DFT results

When FeNiTi$_{2}$ (Fm$\bar{3}$m) is calculated with r2SCAN, the cell volume per atom is 13.3 Å^3/atom.